Calculations on Pd5B (P2_1/c, #14) (reactions: hydrogen, pH: 0) with RPBE yield a RPBE limiting potential for the hydrogen evolution reaction of -0.12 V and a RPBE Gibbs free energy of hydrogen adsorption ΔG_H of -0.12 eV.